At the r2SCAN level, substitutional arsenic on the germanium site (site 2 of 3) in Mn6YGe6 (space group No. 191) (x_As = 5.56%) shows a cell parameter a of 5.176 angstrom, a unit cell dimension c of 8.155 angstrom, a doped-site bond distance d_avg, averaged over the 6 nearest neighbours of 2.494 angstrom and a ΔV_atom/V_atom of 0.093 %.
At the HSE06 level, CdCa2Sb2(010) (space group No. 62) (slab thickness = 4.6 Å) shows a calculated smallest valence-to-conduction band gap at the same k-point of 1.318 eV.
According to HSE06, ZnSiO3(010) (space group No. 30) (slab thickness = 7.2 Å) has an E_surf of 0.51 J/m^2.
At the PBEsol+D3(BJ) level, NaPSe3 (space group No. 2) (remark: doubtful: it includes the strain energy of another functional's geometry) shows an E_form of -0.38 eV/atom.
At the MACE-MPA-0 (machine-learned potential) level, Rb3OI(11-20) (space group No. 194) (slab thickness = 7.7 Å) shows an E_surf of 0.12 J/m^2.
At the HSE06 level, B3 MgSe shows a V/N of 26.4 Å^3/atom.
According to HISS, Sn substituting for Al (6-fold site) in CaAl2SiO6 (space group Cc) (1 in 8) has a calculated largest gap near EF of 4.189 eV, a calculated occupied-unoccupied gap of 1.562 eV, a net μ_spin per cell of 1 Bohr magnetons and a largest local spin magnetic moment μ_spin of 0.242 Bohr magnetons.
According to HSE06, In4Rh (space group No. 10) has a DOS near EF (about ±0.4 eV) of 0.412 states/eV per atom.
According to MACE-MPA-0 (machine-learned potential), IrNi3CuAl5 (space group P4mm) has an elastic constant C44 of 107.4 GPa, a Hill-averaged Poisson ratio of 0.319, a polycrystalline P-wave velocity of 6.052 km s⁻¹, a speed of sound (shear waves, polycrystal) of 3.120 km s⁻¹ and a ΘD (elastic) of 447.5 K.
At the r2SCAN level, a neutral vacant zinc site (site 2 of 3) in ordered Cd0.625Zn0.375Se (space group No. 8) (supercell of 32 atoms) shows an avg. 1NN radial relaxation around the defect (+ outward, − inward) of -0.018 angstrom and a largest displacement of a host atom of 0.288 angstrom.
At the GAM level, FeK2GeTe4 (space group No. 121) shows a largest local spin magnetic moment μ_spin of 3.345 Bohr magnetons.
At the optB88-vdW level, a sheet of AuHS (space group Aem2) (1 layer) shows an electron affinity (EA) of 2.69 eV.